First-principles data

According to r2SCAN, Ti5In2C3 (R-3m, No. 166) has a shear modulus μ of 116 GPa, an E of 277 GPa, a Poisson ratio of 0.20, a crystallographic density Dx of 5.98 g/cc, a K of 150 GPa and a universal anisotropy index A^U of 0.09.